DFT results

According to r2SCAN+rVV10, LaSc2O4 (Cmcm) has a computed E_g of 0.00 eV.